SevenNet-l3i5+D3(BJ) (machine-learned potential) predicts that MgCdSn2O6 (space group R3) (-0.75% biaxial strain in the (11-20) plane) has a strain-induced change in total energy of 0.958 meV per atom and a mean in-plane normal stress in the tension-positive convention of -1.685 GPa. DFT-PBEsol gives NaCl-type hafnium carbide (+1% (110) biaxial strain, out-of-plane dimension fixed) (remark: doubtful) a strain-induced change in total energy of 4.604 meV per atom. rigid-ion Morse (force field) predicts that Ge3SiO8 (space group C2/m) (uniaxially strained by +2.25% along [100]) has a strain-induced change in total energy of 4.790 meV per atom and a uniaxial normal stress (compression negative) of 7.391 GPa. PET-OMat-S (machine-learned potential) predicts that copper cobaltite spinel ((001) in-plane biaxial strain of +0.8%) has a strain-induced change in total energy of 0.635 meV per atom and a mean in-plane normal stress in the tension-positive convention of 1.359 GPa. PET-OMat-S (machine-learned potential) gives WMoN2 (space group P3m1) (-1% biaxial strain in the (0001) plane) a strain-induced change in total energy of 4.916 meV per atom and a mean in-plane normal stress in the tension-positive convention of -7.849 GPa. PET-OMAD-S (machine-learned potential) gives BaPtP (space group P213) (+3% uniaxial strain along [111], other dimensions held) a strain-induced change in total energy of 8.129 meV per atom and a uniaxial normal stress (compression negative) of 3.546 GPa. MACE-MPA-0 (machine-learned potential) gives TaTi3Si2Ge2 (space group Pmmm) (-3% biaxial strain in the (100) plane) a strain-induced change in total energy of 16.00 meV per atom and a mean in-plane normal stress in the tension-positive convention of -5.494 GPa. PET-OMat-S (machine-learned potential) predicts that MgZnO2 (space group R-3m) (+1.5% biaxial strain in the (0001) plane) has a strain-induced change in total energy of 4.540 meV per atom and a mean in-plane normal stress in the tension-positive convention of 4.804 GPa. EAM (force field) gives PdAuAg6 (space group P4/mmm) ((001) in-plane biaxial strain of -0.8%) a strain-induced change in total energy of 0.648 meV per atom and a mean in-plane normal stress in the tension-positive convention of -0.802 GPa. Stillinger-Weber (force field) gives CdZn3S2Te2 (space group P-4m2) ((001) in-plane biaxial strain of -1.6%) a strain-induced change in total energy of 4.450 meV per atom and a mean in-plane normal stress in the tension-positive convention of -1.821 GPa. PET-OMat-S (machine-learned potential) gives orthorhombic lanthanum scandate (space group Pnma) (uniaxially strained by +3% along [001], zero transverse strain) a strain-induced change in total energy of 10.05 meV per atom and a uniaxial normal stress (compression negative) of 7.794 GPa. PET-OMAD-S (machine-learned potential) gives hexagonal-diamond Ge (space group P63/mmc) (+3% shear strain between [1-100] and [0001]) a strain-induced change in total energy of 2.318 meV per atom and a shear stress of 1.065 GPa. PET-MAD-S 1.6 (machine-learned potential) predicts that InAlO3 (space group P6_3/mmc) (+1% (0001) biaxial strain, out-of-plane dimension fixed) has a strain-induced change in total energy of 3.111 meV per atom and a mean in-plane normal stress in the tension-positive convention of 4.482 GPa. MACE-MPA-0+D3(BJ) (machine-learned potential) predicts that PbSnI6 (space group R3) (uniaxially strained by -1.6% along [11-20]) has a strain-induced change in total energy of 0.428 meV per atom and a uniaxial normal stress (compression negative) of -0.205 GPa. PET-OMAD-S (machine-learned potential) gives rhombohedral cesium germanium bromide (space group R3m) ((0001) in-plane biaxial strain of +2%) a strain-induced change in total energy of 2.157 meV per atom and a mean in-plane normal stress in the tension-positive convention of 0.486 GPa. DFT-r2SCAN gives alpha′-Ag3In (uniaxially strained by +3% along [001]) (remark: doubtful: the k-mesh, or the interpolation on it, may be too coarse) a strain-induced change in total energy of -1.628 meV per atom and a uniaxial normal stress (compression negative) of 0.013 GPa. PBE+D3 gives AgO4I (space group I-42m) (+2.4% biaxial strain in the (001) plane) a strain-induced change in total energy of 4.818 meV per atom and a mean in-plane normal stress in the tension-positive convention of 1.822 GPa. PET-OMAD-S (machine-learned potential) predicts that Ag11CuSn4 (space group Fmm2) (+3% biaxial strain in the (010) plane, other dimensions held) has a strain-induced change in total energy of 18.08 meV per atom and a mean in-plane normal stress in the tension-positive convention of 4.880 GPa. PET-OMat-S (machine-learned potential) gives BaPbSr2Hf4O12 (space group I4/mmm) ((001) in-plane biaxial strain of -0.5%) a strain-induced change in total energy of 0.832 meV per atom and a mean in-plane normal stress in the tension-positive convention of -1.874 GPa. SevenNet-l3i5 (machine-learned potential) predicts that CaZn3O4 (space group R3m) (uniaxially strained by -3.6% along [11-20]) has a strain-induced change in total energy of 5.239 meV per atom and a uniaxial normal stress (compression negative) of -3.527 GPa. MACE-MPA-0 (machine-learned potential) gives In2Ga2SeTe3 (space group Fmm2) (+1.5% biaxial strain in the (100) plane) a strain-induced change in total energy of 1.280 meV per atom and a mean in-plane normal stress in the tension-positive convention of 0.430 GPa. AM05 gives Cu2InGaSe4 (space group I-42m) (+1.5% uniaxial strain along [001]) a strain-induced change in total energy of 0.631 meV per atom and a uniaxial normal stress (compression negative) of 0.592 GPa. GFN1-xTB (tight binding) predicts that Sn4SiGe3 (space group P3m1) ([0001], [11-20] shear strain component = +2.4%) has a strain-induced change in total energy of 0.974 meV per atom and a shear stress of 0.449 GPa. PET-MAD-S 1.6 (machine-learned potential) predicts that Li5TaO5 (space group C2/m) (uniaxially strained by -0.75% along [100]) has a strain-induced change in total energy of 0.270 meV per atom and a uniaxial normal stress (compression negative) of -1.193 GPa. rigid-ion Morse (force field) gives barium titanate (space group Amm2) (-3% (001) biaxial strain, out-of-plane dimension fixed) (remark: doubtful) a strain-induced change in total energy of 31.38 meV per atom and a mean in-plane normal stress in the tension-positive convention of -14.06 GPa. DFT-PBEsol predicts that TaVO5 (space group P2_1/m) ([100], [010] shear strain component = +6.75%) has a strain-induced change in total energy of 9.299 meV per atom and a shear stress of 3.520 GPa. CHGNet 0.3.0+D3(BJ) (machine-learned potential) gives In3GaN4 (space group Pm) ((001) in-plane biaxial strain of -0.75%) a strain-induced change in total energy of 0.755 meV per atom and a mean in-plane normal stress in the tension-positive convention of -1.111 GPa. PBE+D3 predicts that indium monotelluride (space group P6_3/mmc) ((0001) in-plane biaxial strain of -2.4%) has a strain-induced change in total energy of 8.226 meV per atom and a mean in-plane normal stress in the tension-positive convention of -1.581 GPa. DFT-PBE gives a sheet of CoNbS4 (+1% uniaxial strain along a shortest lattice vector) a strain-induced change in total energy of 0.745 meV per atom and an in-plane uniaxial stress (+ tensile, − compressive) of 0.933 N/m. PET-OMat-S (machine-learned potential) predicts that AsAl2BN4 (space group Pm) ((001) in-plane biaxial strain of -0.75%) has a strain-induced change in total energy of 1.398 meV per atom and a mean in-plane normal stress in the tension-positive convention of -3.043 GPa. DFT-PBE gives InAl2N3 (space group P3m1) (uniaxially strained by +3% along [11-20]) a strain-induced change in total energy of 7.344 meV per atom and a uniaxial normal stress (compression negative) of 6.228 GPa. GFN1-xTB (tight binding) gives Al2PAs (space group R3m) ((0001) in-plane biaxial strain of -2.4%) a strain-induced change in total energy of 12.03 meV per atom and a mean in-plane normal stress in the tension-positive convention of -3.890 GPa.